Computed values

orthorhombic MoN (molybdenum mononitride) in Pnma, P trapped at a vacancy of Mo by RPBE on rescaled r²SCAN geometries (remark: not checked against measurements; the small cell strains the interstitial, raising its energy) → log10 of the vacancy concentration per host atom required to trap 50% of the P at 100 °C -20.9, log10 of the vacancy concentration per host atom required to trap 50% of the P at 400 °C -11.7, log10 of the vacancy concentration per host atom required to trap 50% of the P at 800 °C -7.4
cubic RhAl (rhodium aluminide) in Pm-3m, P trapped at a vacancy of Al by RPBE on rescaled r²SCAN geometries (remark: not checked against measurements; the small cell strains the interstitial, raising its energy) → log10 of the vacancy concentration per host atom required to trap 50% of the P at 100 °C -59.4, log10 of the vacancy concentration per host atom required to trap 50% of the P at 400 °C -32.9, log10 of the vacancy concentration per host atom required to trap 50% of the P at 800 °C -20.7
TaN in P-6m2, P trapped at a vacancy of N by r²SCAN+rVV10 on rescaled r²SCAN geometries (remark: not checked against measurements; the small cell strains the interstitial, raising its energy) → log10 of the vacancy concentration per host atom required to trap 50% of the P at 100 °C -124.3, log10 of the vacancy concentration per host atom required to trap 50% of the P at 400 °C -68.6, log10 of the vacancy concentration per host atom required to trap 50% of the P at 800 °C -42.9
cubic HfN (hafnium mononitride) in Fm-3m, P trapped at a vacancy of Hf by PBEsol on rescaled r²SCAN geometries (remark: not checked against measurements; the small cell strains the interstitial, raising its energy) → log10 of the vacancy concentration per host atom required to trap 50% of the P at 100 °C -39.4, log10 of the vacancy concentration per host atom required to trap 50% of the P at 400 °C -22.1, log10 of the vacancy concentration per host atom required to trap 50% of the P at 800 °C -14.1